Relaxed structures from a DFT study of the etch step (*NH)(*O)SiF2 + HF(g) → (*NH)SiF3 + *OH (HF breaking the Si-O back bond, with a neighbouring group of the surface as the proton's relay; once the site has reacted with 1 HF) on amorphous Si2N2O with 1.7 NH2, 3.4 OH and 3.4 NH per nm²

They can include metastable forms, forms that only their symmetry keeps from distorting, and reference structures, such as a clean host or a free molecule. Many lattices were held, and may come from another functional. Learned potentials proposed many of the starting structures, and made any amorphous part.

A slab (3 F, 25 H, 38 N, 17 O and 35 Si atoms), relaxed in r2SCAN+rVV10 with the first 43 atoms held:
118
Lattice="10.922 0 0 0.0679 10.7905 0 0 0 25" pbc="T T F"
H 0.708 9.594 6
H 10.115 7.177 6.79
N 0.896 10.101 6.853
H 7.609 5.787 6.981
H 4.85 7.588 7.139
H 3.106 3.447 7.18
H 0.412 4.178 7.151
H 6.426 8.573 7.28
H 3.903 5.499 7.486
H 7.761 3.693 7.649
O 9.733 1.228 7.785
H 4.053 0.94 7.923
N 7.094 8.241 7.956
Si 10.594 10.637 7.956
N 2.712 3.195 8.079
Si 4.576 6.609 8.206
Si 7.427 6.565 8.23
Si 10.137 7.73 8.165
N 9.49 9.339 8.226
N 7.232 0.273 8.261
Si 1.631 9.395 8.302
H 3.095 9.39 8.338
N 7.762 3.069 8.437
Si 1.142 3.917 8.402
H 6.286 0.528 8.525
Si 8.35 1.501 8.583
N 0.922 7.84 8.628
Si 3.59 1.934 8.909
Si 7.85 9.495 8.861
N 6.018 6.035 9.082
N 8.939 6.819 9.06
N 0.775 10.541 9.269
N 3.588 7.161 9.469
O 0.424 2.97 9.571
N 1.164 5.246 9.554
Si 1.85 6.815 9.665
O 4.874 2.335 9.835
O 2.588 1.441 10.069
Si 8.107 3.356 10.133
N 8.503 1.684 10.305
N 9.365 4.446 10.44
Si 9.002 6.091 10.548
Si 0.161 4.258 10.594
Si 1.464 0.43 10.613
N 7.656 9.666 10.608
Si 6.159 5.464 10.72
N 6.689 3.831 10.951
Si 3.834 7.166 11.189
Si 7.774 0.542 11.261
Si 5.573 2.568 11.283
O 10.333 6.602 11.302
O 2.447 10.011 11.273
N 7.508 6.33 11.356
N 2.102 7.237 11.351
O 4.791 5.877 11.492
N 0.449 1.021 11.904
N 6.273 1.117 11.967
Si 1.803 8.756 12.075
N 0.137 9.085 12.103
O 4.396 8.351 12.157
O 4.579 3.366 12.264
N 0.395 4.008 12.344
Si 7.96 9.216 12.31
N 8.808 10.727 12.535
Si 10.411 7.62 12.579
Si 10.473 10.597 12.703
Si 0.832 2.41 12.879
Si 7.954 6.434 13
N 8.809 7.917 12.967
N 2.449 2.272 13.341
Si 5.912 0.185 13.439
N 6.621 9.341 13.389
Si 3.712 3.366 13.597
Si 10.65 5.039 13.709
N 8.901 5.165 13.688
N 0.334 6.695 13.733
N 2.321 8.62 13.726
Si 3.985 8.989 13.659
N 4.287 10.701 13.707
O 3.347 4.86 14.136
N 6.809 6.472 14.245
O 10.913 2.121 14.27
O 10.715 10.435 14.335
Si 3.245 1.144 14.409
O 6.609 0.971 14.706
O 6.774 3.668 14.713
Si 6.459 8.118 14.686
Si 1.392 7.595 14.77
N 4.386 2.413 14.858
Si 7.625 5.043 14.922
N 4.804 8.31 14.984
Si 0.328 0.85 15.241
Si 6.023 2.36 15.348
N 0.271 4.511 15.254
N 2.024 0.653 15.498
H 10.769 3.656 15.58
H 4.292 7.703 15.607
H 10.804 9.004 15.569
Si 3.253 5.262 15.69
H 0.039 5.235 15.93
N 2.378 6.676 15.853
O 0.55 8.4 15.923
O 7.446 8.446 15.954
H 7.575 9.381 16.142
H 2.299 10.68 16.134
F 4.719 5.448 16.282
N 8.102 5.15 16.535
O 10.432 0.892 16.632
F 2.734 4.117 16.69
H 2.158 6.951 16.805
H 8.268 6.058 16.946
N 6.256 2.32 17.034
H 7.699 4.49 17.187
H 10.793 1.495 17.299
H 1.415 3.383 17.396
H 6.801 1.582 17.453
H 5.519 2.63 17.649
F 0.757 3.001 17.949

A slab (3 F, 25 H, 38 N, 17 O and 35 Si atoms), relaxed in r2SCAN+rVV10 with the first 43 atoms held:
118
Lattice="10.922 0 0 0.0679 10.7905 0 0 0 25" pbc="T T F"
H 0.708 9.594 6
H 10.115 7.177 6.79
N 0.896 10.101 6.853
H 7.609 5.787 6.981
H 4.85 7.588 7.139
H 3.106 3.447 7.18
H 0.412 4.178 7.151
H 6.426 8.573 7.28
H 3.903 5.499 7.486
H 7.761 3.693 7.649
O 9.733 1.228 7.785
H 4.053 0.94 7.923
N 7.094 8.241 7.956
Si 10.594 10.637 7.956
N 2.712 3.195 8.079
Si 4.576 6.609 8.206
Si 7.427 6.565 8.23
Si 10.137 7.73 8.165
N 9.49 9.339 8.226
N 7.232 0.273 8.261
Si 1.631 9.395 8.302
H 3.095 9.39 8.338
N 7.762 3.069 8.437
Si 1.142 3.917 8.402
H 6.286 0.528 8.525
Si 8.35 1.501 8.583
N 0.922 7.84 8.628
Si 3.59 1.934 8.909
Si 7.85 9.495 8.861
N 6.018 6.035 9.082
N 8.939 6.819 9.06
N 0.775 10.541 9.269
N 3.588 7.161 9.469
O 0.424 2.97 9.571
N 1.164 5.246 9.554
Si 1.85 6.815 9.665
O 4.874 2.335 9.835
O 2.588 1.441 10.069
Si 8.107 3.356 10.133
N 8.503 1.684 10.305
N 9.365 4.446 10.44
Si 9.002 6.091 10.548
Si 0.161 4.258 10.594
Si 1.464 0.429 10.613
N 7.664 9.662 10.61
Si 6.158 5.463 10.718
N 6.691 3.833 10.947
Si 3.834 7.168 11.191
Si 7.78 0.539 11.26
Si 5.581 2.565 11.279
O 10.332 6.591 11.314
O 2.44 10.005 11.272
N 7.506 6.333 11.352
N 2.099 7.231 11.352
O 4.791 5.878 11.492
N 0.456 1.022 11.907
N 6.275 1.112 11.949
Si 1.799 8.75 12.075
N 0.134 9.077 12.122
O 4.389 8.353 12.162
O 4.598 3.366 12.266
Si 7.962 9.221 12.318
N 0.383 4.001 12.359
N 8.818 10.727 12.536
Si 10.403 7.613 12.589
Si 10.481 10.6 12.72
Si 0.851 2.397 12.887
Si 7.926 6.441 13.002
N 8.803 7.912 12.973
N 2.469 2.284 13.345
Si 5.914 0.204 13.435
N 6.62 9.356 13.392
Si 3.746 3.364 13.607
Si 10.571 5.03 13.656
N 8.855 5.156 13.687
N 0.319 6.654 13.741
N 2.315 8.605 13.724
Si 3.975 9.001 13.662
N 4.289 10.711 13.7
O 3.381 4.872 14.128
N 6.785 6.507 14.242
O 0.045 2.16 14.296
O 10.757 10.471 14.337
Si 3.26 1.15 14.429
O 6.626 1.016 14.665
Si 6.444 8.15 14.694
O 6.738 3.729 14.765
Si 1.381 7.586 14.764
N 4.4 2.416 14.874
Si 7.581 5.099 14.974
N 4.788 8.331 14.992
Si 0.35 0.881 15.286
Si 6.041 2.373 15.378
N 10.87 4.457 15.355
N 2.046 0.656 15.51
H 0.82 3.969 15.547
H 10.822 9.039 15.549
H 4.284 7.734 15.63
Si 3.277 5.256 15.69
H 10.056 3.78 15.771
N 2.339 6.636 15.841
H 10.853 5.293 15.943
O 0.519 8.381 15.9
O 7.41 8.468 15.978
H 2.29 0.036 16.275
H 7.446 9.387 16.264
F 9.116 3.039 16.408
F 4.694 5.432 16.366
F 2.597 4.089 16.537
N 8.011 5.485 16.545
O 10.513 0.982 16.685
H 9.858 1.747 16.693
H 2.137 6.92 16.796
H 7.978 6.441 16.868
N 6.202 2.201 17.056
H 8.325 4.786 17.199
H 7.155 2.263 17.399
H 5.592 2.758 17.638

A slab (3 F, 25 H, 38 N, 17 O and 35 Si atoms), relaxed in r2SCAN+rVV10 with the first 43 atoms held:
118
Lattice="10.922 0 0 0.0679 10.7905 0 0 0 25" pbc="T T F"
H 0.708 9.594 6
H 10.115 7.177 6.79
N 0.896 10.101 6.853
H 7.609 5.787 6.981
H 4.85 7.588 7.139
H 3.106 3.447 7.18
H 0.412 4.178 7.151
H 6.426 8.573 7.28
H 3.903 5.499 7.486
H 7.761 3.693 7.649
O 9.733 1.228 7.785
H 4.053 0.94 7.923
N 7.094 8.241 7.956
Si 10.594 10.637 7.956
N 2.712 3.195 8.079
Si 4.576 6.609 8.206
Si 7.427 6.565 8.23
Si 10.137 7.73 8.165
N 9.49 9.339 8.226
N 7.232 0.273 8.261
Si 1.631 9.395 8.302
H 3.095 9.39 8.338
N 7.762 3.069 8.437
Si 1.142 3.917 8.402
H 6.286 0.528 8.525
Si 8.35 1.501 8.583
N 0.922 7.84 8.628
Si 3.59 1.934 8.909
Si 7.85 9.495 8.861
N 6.018 6.035 9.082
N 8.939 6.819 9.06
N 0.775 10.541 9.269
N 3.588 7.161 9.469
O 0.424 2.97 9.571
N 1.164 5.246 9.554
Si 1.85 6.815 9.665
O 4.874 2.335 9.835
O 2.588 1.441 10.069
Si 8.107 3.356 10.133
N 8.503 1.684 10.305
N 9.365 4.446 10.44
Si 9.002 6.091 10.548
Si 0.161 4.258 10.594
Si 1.458 0.435 10.615
N 7.671 9.666 10.613
Si 6.153 5.456 10.716
N 6.686 3.827 10.958
Si 3.834 7.161 11.188
Si 7.794 0.542 11.273
Si 5.57 2.555 11.287
N 7.502 6.33 11.348
O 10.327 6.598 11.317
O 2.444 10.011 11.269
N 2.1 7.236 11.35
O 4.781 5.861 11.488
N 0.448 1.033 11.891
N 6.283 1.111 11.964
O 4.416 8.341 12.147
Si 1.802 8.759 12.072
N 0.14 9.093 12.134
O 4.56 3.319 12.28
Si 7.976 9.228 12.317
N 0.392 4.006 12.353
N 8.827 10.726 12.548
Si 10.409 7.632 12.585
Si 10.501 10.626 12.769
Si 0.792 2.382 12.917
Si 7.938 6.445 12.986
N 8.806 7.913 12.978
Si 5.904 0.187 13.435
N 2.403 2.297 13.429
N 6.628 9.342 13.392
Si 3.712 3.338 13.629
Si 10.606 5.045 13.623
Si 4.003 8.988 13.645
N 8.877 5.149 13.661
N 0.327 6.667 13.726
N 2.347 8.587 13.712
N 4.281 10.702 13.691
O 10.797 2.14 14.247
O 3.417 4.862 14.154
N 6.8 6.469 14.241
O 10.824 10.518 14.346
Si 3.206 1.107 14.456
O 6.613 0.969 14.697
O 6.733 3.671 14.728
Si 1.395 7.596 14.746
Si 6.474 8.135 14.692
N 4.376 2.382 14.887
Si 7.59 5.035 14.883
N 4.817 8.312 14.98
Si 0.3 0.987 15.443
Si 6.01 2.333 15.359
N 0.033 4.576 15.356
N 2.018 0.501 15.483
H 10.966 9.177 15.521
H 0.334 3.615 15.624
Si 3.348 5.284 15.705
H 4.308 7.766 15.655
H 2.167 10.307 15.71
H 0.705 5.234 15.765
N 2.319 6.609 15.835
H 10.056 4.721 15.874
O 0.553 8.416 15.868
O 7.464 8.432 15.96
H 7.9 9.292 15.994
F 4.787 5.565 16.311
F 0.591 2.314 16.512
N 8.228 5.126 16.467
O 10.181 0.329 16.568
F 2.777 4.152 16.653
H 2.137 6.927 16.784
H 8.306 6.058 16.861
N 6.3 2.308 17.043
H 7.817 4.48 17.134
H 10.248 0.793 17.407
H 6.793 1.506 17.412
H 5.529 2.547 17.651

A slab (3 F, 25 H, 38 N, 17 O and 35 Si atoms), relaxed in r2SCAN+rVV10 with the first 43 atoms held:
118
Lattice="10.922 0 0 0.0679 10.7905 0 0 0 25" pbc="T T F"
H 0.708 9.594 6
H 10.115 7.177 6.79
N 0.896 10.101 6.853
H 7.609 5.787 6.981
H 4.85 7.588 7.139
H 3.106 3.447 7.18
H 0.412 4.178 7.151
H 6.426 8.573 7.28
H 3.903 5.499 7.486
H 7.761 3.693 7.649
O 9.733 1.228 7.785
H 4.053 0.94 7.923
N 7.094 8.241 7.956
Si 10.594 10.637 7.956
N 2.712 3.195 8.079
Si 4.576 6.609 8.206
Si 7.427 6.565 8.23
Si 10.137 7.73 8.165
N 9.49 9.339 8.226
N 7.232 0.273 8.261
Si 1.631 9.395 8.302
H 3.095 9.39 8.338
N 7.762 3.069 8.437
Si 1.142 3.917 8.402
H 6.286 0.528 8.525
Si 8.35 1.501 8.583
N 0.922 7.84 8.628
Si 3.59 1.934 8.909
Si 7.85 9.495 8.861
N 6.018 6.035 9.082
N 8.939 6.819 9.06
N 0.775 10.541 9.269
N 3.588 7.161 9.469
O 0.424 2.97 9.571
N 1.164 5.246 9.554
Si 1.85 6.815 9.665
O 4.874 2.335 9.835
O 2.588 1.441 10.069
Si 8.107 3.356 10.133
N 8.503 1.684 10.305
N 9.365 4.446 10.44
Si 9.002 6.091 10.548
Si 0.161 4.258 10.594
Si 1.467 0.427 10.614
N 7.657 9.669 10.61
Si 6.157 5.46 10.717
N 6.69 3.833 10.951
Si 3.834 7.158 11.188
Si 7.769 0.549 11.266
Si 5.554 2.584 11.302
N 7.506 6.338 11.344
O 10.333 6.59 11.318
N 2.098 7.233 11.348
O 2.443 10.008 11.274
O 4.791 5.873 11.486
N 0.453 1.02 11.916
N 6.278 1.131 11.985
O 4.409 8.345 12.138
Si 1.814 8.751 12.083
N 0.147 9.084 12.142
O 4.574 3.404 12.274
N 0.393 3.993 12.347
Si 7.964 9.218 12.311
N 8.811 10.728 12.536
Si 10.419 7.618 12.594
Si 10.473 10.602 12.719
Si 0.877 2.398 12.88
Si 7.945 6.447 12.983
N 8.816 7.916 12.969
N 2.489 2.278 13.308
Si 5.922 0.176 13.45
N 6.632 9.329 13.392
Si 3.714 3.437 13.637
Si 10.603 5.052 13.599
N 8.886 5.159 13.65
Si 4.002 8.963 13.649
N 0.341 6.65 13.727
N 2.343 8.583 13.718
N 4.304 10.671 13.684
O 3.29 4.858 14.242
N 6.805 6.462 14.224
O 0.074 2.171 14.313
Si 3.292 1.145 14.359
O 10.702 10.494 14.357
O 6.854 3.603 14.639
O 6.621 0.919 14.746
Si 6.452 8.106 14.684
N 4.44 2.381 14.795
Si 1.454 7.519 14.767
Si 7.584 5.027 14.88
N 4.799 8.279 14.985
Si 0.41 0.869 15.251
Si 6.052 2.347 15.326
N 10.88 4.481 15.322
N 2.087 0.594 15.448
H 10.896 9.029 15.438
H 10.277 3.687 15.534
H 4.285 7.576 15.505
H 0.917 4.196 15.585
N 2.374 6.581 15.849
H 10.582 5.247 15.932
O 0.567 8.381 15.85
O 7.452 8.409 15.947
Si 3.287 5.122 15.99
F 4.92 5.064 16.006
H 2.359 10.525 15.95
H 7.615 9.341 16.127
F 2.375 3.746 16.202
N 8.133 5.144 16.482
O 10.544 0.999 16.663
H 2.194 6.938 16.784
H 8.13 6.069 16.897
N 6.323 2.397 17.011
H 7.755 4.45 17.118
H 0.163 1.089 17.451
H 6.511 1.528 17.491
H 5.679 2.96 17.553
F 3.335 5.279 17.65

A slab (3 F, 25 H, 38 N, 17 O and 35 Si atoms), relaxed in r2SCAN+rVV10 with the first 43 atoms held:
118
Lattice="10.922 0 0 0.0679 10.7905 0 0 0 25" pbc="T T F"
H 0.708 9.594 6
H 10.115 7.177 6.79
N 0.896 10.101 6.853
H 7.609 5.787 6.981
H 4.85 7.588 7.139
H 3.106 3.447 7.18
H 0.412 4.178 7.151
H 6.426 8.573 7.28
H 3.903 5.499 7.486
H 7.761 3.693 7.649
O 9.733 1.228 7.785
H 4.053 0.94 7.923
N 7.094 8.241 7.956
Si 10.594 10.637 7.956
N 2.712 3.195 8.079
Si 4.576 6.609 8.206
Si 7.427 6.565 8.23
Si 10.137 7.73 8.165
N 9.49 9.339 8.226
N 7.232 0.273 8.261
Si 1.631 9.395 8.302
H 3.095 9.39 8.338
N 7.762 3.069 8.437
Si 1.142 3.917 8.402
H 6.286 0.528 8.525
Si 8.35 1.501 8.583
N 0.922 7.84 8.628
Si 3.59 1.934 8.909
Si 7.85 9.495 8.861
N 6.018 6.035 9.082
N 8.939 6.819 9.06
N 0.775 10.541 9.269
N 3.588 7.161 9.469
O 0.424 2.97 9.571
N 1.164 5.246 9.554
Si 1.85 6.815 9.665
O 4.874 2.335 9.835
O 2.588 1.441 10.069
Si 8.107 3.356 10.133
N 8.503 1.684 10.305
N 9.365 4.446 10.44
Si 9.002 6.091 10.548
Si 0.161 4.258 10.594
Si 1.467 0.427 10.614
N 7.657 9.669 10.611
Si 6.157 5.46 10.716
N 6.69 3.833 10.95
Si 3.834 7.158 11.188
Si 7.769 0.55 11.266
Si 5.554 2.584 11.302
N 7.506 6.339 11.343
O 10.334 6.589 11.318
N 2.098 7.233 11.348
O 2.444 10.008 11.273
O 4.791 5.873 11.486
N 0.454 1.019 11.916
N 6.279 1.132 11.986
O 4.409 8.344 12.139
Si 1.814 8.751 12.082
N 0.147 9.085 12.141
O 4.573 3.405 12.271
N 0.392 3.993 12.347
Si 7.965 9.219 12.312
N 8.812 10.729 12.536
Si 10.419 7.618 12.593
Si 10.473 10.602 12.72
Si 0.876 2.397 12.879
Si 7.943 6.449 12.981
N 8.816 7.917 12.968
N 2.489 2.278 13.306
N 6.633 9.331 13.395
Si 5.922 0.178 13.451
Si 3.714 3.437 13.634
Si 10.602 5.053 13.597
N 8.885 5.161 13.647
Si 4.002 8.964 13.649
N 0.341 6.65 13.726
N 2.342 8.584 13.717
N 4.304 10.671 13.682
O 3.295 4.861 14.24
N 6.803 6.465 14.223
O 0.074 2.169 14.312
Si 3.293 1.146 14.357
O 10.7 10.493 14.359
O 6.85 3.609 14.637
O 6.62 0.921 14.749
Si 6.451 8.108 14.686
N 4.44 2.381 14.791
Si 1.455 7.519 14.766
Si 7.584 5.031 14.879
N 4.798 8.282 14.986
Si 0.41 0.868 15.251
Si 6.052 2.351 15.324
N 10.874 4.48 15.319
N 2.088 0.592 15.443
H 10.894 9.026 15.441
H 10.276 3.68 15.524
H 4.285 7.576 15.504
H 0.911 4.199 15.586
N 2.376 6.582 15.848
H 10.565 5.242 15.929
O 0.568 8.379 15.85
H 2.36 10.524 15.948
Si 3.283 5.118 15.989
F 4.915 5.064 16.017
O 7.451 8.403 15.951
F 2.366 3.741 16.187
H 7.6 9.333 16.153
N 8.137 5.153 16.479
O 10.552 0.999 16.668
H 2.195 6.939 16.782
H 8.131 6.078 16.894
N 6.33 2.412 17.008
H 7.771 4.456 17.119
H 0.177 1.118 17.449
H 6.468 1.542 17.501
H 5.708 3.012 17.538
F 3.313 5.262 17.65

A slab (3 F, 25 H, 38 N, 17 O and 35 Si atoms), relaxed in r2SCAN+rVV10 with the first 43 atoms held:
118
Lattice="10.922 0 0 0.0679 10.7905 0 0 0 25" pbc="T T F"
H 0.708 9.594 6
H 10.115 7.177 6.79
N 0.896 10.101 6.853
H 7.609 5.787 6.981
H 4.85 7.588 7.139
H 3.106 3.447 7.18
H 0.412 4.178 7.151
H 6.426 8.573 7.28
H 3.903 5.499 7.486
H 7.761 3.693 7.649
O 9.733 1.228 7.785
H 4.053 0.94 7.923
N 7.094 8.241 7.956
Si 10.594 10.637 7.956
N 2.712 3.195 8.079
Si 4.576 6.609 8.206
Si 7.427 6.565 8.23
Si 10.137 7.73 8.165
N 9.49 9.339 8.226
N 7.232 0.273 8.261
Si 1.631 9.395 8.302
H 3.095 9.39 8.338
N 7.762 3.069 8.437
Si 1.142 3.917 8.402
H 6.286 0.528 8.525
Si 8.35 1.501 8.583
N 0.922 7.84 8.628
Si 3.59 1.934 8.909
Si 7.85 9.495 8.861
N 6.018 6.035 9.082
N 8.939 6.819 9.06
N 0.775 10.541 9.269
N 3.588 7.161 9.469
O 0.424 2.97 9.571
N 1.164 5.246 9.554
Si 1.85 6.815 9.665
O 4.874 2.335 9.835
O 2.588 1.441 10.069
Si 8.107 3.356 10.133
N 8.503 1.684 10.305
N 9.365 4.446 10.44
Si 9.002 6.091 10.548
Si 0.161 4.258 10.594
Si 1.465 0.428 10.612
N 7.65 9.667 10.608
Si 6.162 5.467 10.723
N 6.688 3.834 10.95
Si 3.836 7.166 11.189
Si 7.765 0.547 11.259
Si 5.559 2.583 11.293
O 10.334 6.597 11.31
N 2.104 7.24 11.35
O 2.448 10.018 11.286
N 7.513 6.331 11.364
O 4.797 5.884 11.495
N 0.432 1.018 11.889
N 6.272 1.13 11.975
O 4.404 8.36 12.143
Si 1.814 8.754 12.083
N 0.148 9.086 12.111
O 4.573 3.393 12.272
N 0.389 3.995 12.329
Si 7.961 9.219 12.309
N 8.805 10.73 12.529
Si 10.422 7.623 12.582
Si 10.467 10.597 12.691
Si 0.828 2.396 12.862
Si 7.968 6.438 13.008
N 8.819 7.923 12.967
N 2.444 2.246 13.303
Si 5.917 0.198 13.448
N 6.632 9.354 13.398
Si 3.656 3.41 13.585
Si 10.658 5.041 13.671
N 8.919 5.164 13.696
N 0.353 6.69 13.728
N 2.346 8.596 13.732
Si 4.007 8.983 13.653
N 4.299 10.695 13.712
O 3.093 4.873 14.024
O 10.921 2.121 14.272
N 6.84 6.484 14.267
O 10.7 10.45 14.327
Si 3.258 1.155 14.381
H 2.174 4.739 14.393
O 6.588 0.987 14.729
O 6.773 3.695 14.72
Si 6.476 8.131 14.692
N 4.373 2.442 14.819
Si 1.418 7.576 14.777
Si 7.645 5.051 14.937
N 4.814 8.294 14.981
N 0.467 4.521 15.135
Si 0.354 0.845 15.228
Si 6 2.394 15.337
H 10.812 9.041 15.439
N 2.042 0.63 15.472
H 0.248 3.607 15.494
H 4.316 7.558 15.459
H 0.354 5.209 15.87
O 0.519 8.432 15.857
N 2.338 6.766 16.03
O 7.458 8.482 15.957
H 2.323 10.607 16.042
H 7.616 9.42 16.107
F 4.767 5.407 16.224
N 8.144 5.143 16.541
O 10.474 0.909 16.637
Si 3.273 5.544 16.715
F 2.678 4.088 16.8
H 2.058 7.329 16.836
N 6.259 2.359 17.026
H 8.337 6.036 16.971
H 7.812 4.442 17.19
H 0.06 1.132 17.42
H 6.477 1.473 17.456
H 5.627 2.884 17.614
F 3.411 5.982 18.236

A slab (3 F, 25 H, 38 N, 17 O and 35 Si atoms), relaxed in r2SCAN+rVV10 with the first 43 atoms held:
118
Lattice="10.922 0 0 0.0679 10.7905 0 0 0 25" pbc="T T F"
H 0.708 9.594 6
H 10.115 7.177 6.79
N 0.896 10.101 6.853
H 7.609 5.787 6.981
H 4.85 7.588 7.139
H 3.106 3.447 7.18
H 0.412 4.178 7.151
H 6.426 8.573 7.28
H 3.903 5.499 7.486
H 7.761 3.693 7.649
O 9.733 1.228 7.785
H 4.053 0.94 7.923
N 7.094 8.241 7.956
Si 10.594 10.637 7.956
N 2.712 3.195 8.079
Si 4.576 6.609 8.206
Si 7.427 6.565 8.23
Si 10.137 7.73 8.165
N 9.49 9.339 8.226
N 7.232 0.273 8.261
Si 1.631 9.395 8.302
H 3.095 9.39 8.338
N 7.762 3.069 8.437
Si 1.142 3.917 8.402
H 6.286 0.528 8.525
Si 8.35 1.501 8.583
N 0.922 7.84 8.628
Si 3.59 1.934 8.909
Si 7.85 9.495 8.861
N 6.018 6.035 9.082
N 8.939 6.819 9.06
N 0.775 10.541 9.269
N 3.588 7.161 9.469
O 0.424 2.97 9.571
N 1.164 5.246 9.554
Si 1.85 6.815 9.665
O 4.874 2.335 9.835
O 2.588 1.441 10.069
Si 8.107 3.356 10.133
N 8.503 1.684 10.305
N 9.365 4.446 10.44
Si 9.002 6.091 10.548
Si 0.161 4.258 10.594
Si 1.465 0.43 10.613
N 7.658 9.668 10.611
Si 6.16 5.462 10.719
N 6.69 3.831 10.952
Si 3.833 7.158 11.189
Si 7.776 0.545 11.263
Si 5.57 2.571 11.283
O 10.329 6.609 11.302
O 2.446 10.005 11.27
N 7.506 6.33 11.358
N 2.103 7.236 11.35
O 4.789 5.87 11.489
N 0.452 1.023 11.902
N 6.275 1.121 11.966
Si 1.794 8.754 12.072
N 0.131 9.087 12.106
O 4.412 8.33 12.17
O 4.575 3.368 12.26
N 0.392 4.006 12.342
Si 7.965 9.221 12.312
N 8.811 10.731 12.54
Si 10.407 7.621 12.584
Si 10.478 10.605 12.706
Si 0.842 2.412 12.88
Si 7.95 6.434 13.003
N 8.804 7.918 12.973
N 2.456 2.257 13.346
Si 5.91 0.198 13.437
N 6.624 9.351 13.391
Si 3.715 3.359 13.601
Si 3.974 9.002 13.64
Si 10.65 5.037 13.714
N 8.892 5.169 13.701
N 0.333 6.694 13.728
N 2.323 8.615 13.718
N 4.289 10.699 13.704
O 3.348 4.848 14.139
O 10.916 2.129 14.268
N 6.806 6.495 14.258
O 10.736 10.454 14.335
Si 3.257 1.144 14.438
O 6.613 0.972 14.705
Si 6.472 8.14 14.683
N 4.413 2.402 14.842
O 6.8 3.693 14.832
Si 1.396 7.586 14.77
Si 7.635 5.082 14.965
N 4.795 8.36 15.028
Si 0.358 0.869 15.249
N 0.321 4.531 15.232
Si 6.039 2.352 15.379
N 2.033 0.669 15.526
H 4.31 7.593 15.488
H 10.837 9.031 15.531
H 0.09 3.625 15.601
Si 3.216 5.215 15.709
N 2.401 6.68 15.837
H 0.161 5.238 15.941
O 0.542 8.396 15.906
O 7.405 8.476 15.985
H 4.704 9.524 16.105
H 2.298 0.071 16.302
F 4.693 5.426 16.287
H 7.32 9.371 16.331
N 8.089 5.307 16.564
H 9.569 1.027 16.67
O 10.53 0.986 16.679
F 2.674 4.09 16.675
F 4.651 10.28 16.745
H 2.245 7.004 16.788
H 8.335 6.215 16.926
N 6.338 2.232 17.053
H 8.079 4.573 17.252
H 5.958 1.395 17.483
H 6.062 3.033 17.608

A slab (3 F, 25 H, 38 N, 17 O and 35 Si atoms), relaxed in r2SCAN+rVV10 with the first 43 atoms held:
118
Lattice="10.922 0 0 0.0679 10.7905 0 0 0 25" pbc="T T F"
H 0.708 9.594 6
H 10.115 7.177 6.79
N 0.896 10.101 6.853
H 7.609 5.787 6.981
H 4.85 7.588 7.139
H 3.106 3.447 7.18
H 0.412 4.178 7.151
H 6.426 8.573 7.28
H 3.903 5.499 7.486
H 7.761 3.693 7.649
O 9.733 1.228 7.785
H 4.053 0.94 7.923
N 7.094 8.241 7.956
Si 10.594 10.637 7.956
N 2.712 3.195 8.079
Si 4.576 6.609 8.206
Si 7.427 6.565 8.23
Si 10.137 7.73 8.165
N 9.49 9.339 8.226
N 7.232 0.273 8.261
Si 1.631 9.395 8.302
H 3.095 9.39 8.338
N 7.762 3.069 8.437
Si 1.142 3.917 8.402
H 6.286 0.528 8.525
Si 8.35 1.501 8.583
N 0.922 7.84 8.628
Si 3.59 1.934 8.909
Si 7.85 9.495 8.861
N 6.018 6.035 9.082
N 8.939 6.819 9.06
N 0.775 10.541 9.269
N 3.588 7.161 9.469
O 0.424 2.97 9.571
N 1.164 5.246 9.554
Si 1.85 6.815 9.665
O 4.874 2.335 9.835
O 2.588 1.441 10.069
Si 8.107 3.356 10.133
N 8.503 1.684 10.305
N 9.365 4.446 10.44
Si 9.002 6.091 10.548
Si 0.161 4.258 10.594
Si 1.465 0.43 10.614
N 7.658 9.663 10.612
Si 6.155 5.457 10.714
N 6.689 3.828 10.953
Si 3.835 7.159 11.19
Si 7.777 0.541 11.259
Si 5.573 2.563 11.283
N 7.503 6.329 11.342
O 10.327 6.605 11.31
O 2.444 10.003 11.269
N 2.104 7.234 11.352
O 4.785 5.864 11.485
N 0.457 1.024 11.908
N 6.273 1.112 11.954
Si 1.794 8.752 12.072
N 0.131 9.081 12.11
O 4.415 8.331 12.171
O 4.586 3.353 12.275
N 0.381 4.009 12.349
Si 7.962 9.224 12.32
N 8.814 10.731 12.535
Si 10.4 7.618 12.591
Si 10.479 10.602 12.706
Si 0.835 2.415 12.89
Si 7.926 6.433 12.985
N 8.794 7.911 12.974
Si 5.912 0.208 13.441
N 2.449 2.277 13.366
N 6.628 9.361 13.409
Si 3.726 3.359 13.614
Si 3.983 9.012 13.642
Si 10.634 5.038 13.728
N 8.875 5.168 13.693
N 0.327 6.692 13.741
N 2.329 8.615 13.718
N 4.285 10.714 13.705
O 3.399 4.866 14.146
N 6.751 6.474 14.205
O 10.904 2.128 14.276
O 10.738 10.445 14.331
Si 3.247 1.15 14.455
O 6.618 1.022 14.673
Si 6.481 8.134 14.69
Si 1.399 7.597 14.767
N 4.396 2.409 14.873
O 6.722 3.752 14.908
Si 7.623 5.1 14.939
N 4.806 8.382 15.033
Si 0.338 0.862 15.255
N 0.174 4.544 15.286
Si 6.024 2.354 15.408
N 2.015 0.679 15.534
H 4.319 7.634 15.517
H 0.204 3.606 15.635
H 10.842 9.031 15.558
Si 3.292 5.251 15.707
N 2.393 6.665 15.836
H 0.626 5.214 15.886
O 0.558 8.398 15.917
O 7.411 8.45 15.985
H 4.686 9.579 16.125
H 2.286 0.085 16.311
F 4.743 5.486 16.327
H 7.843 7.658 16.351
N 8.221 5.493 16.492
F 2.702 4.124 16.646
H 9.222 5.338 16.572
H 9.545 0.895 16.683
O 10.507 0.96 16.68
F 4.518 10.329 16.739
H 2.255 7.008 16.783
N 6.338 2.162 17.066
H 7.754 5.095 17.297
H 6.058 1.262 17.441
H 6.036 2.893 17.695
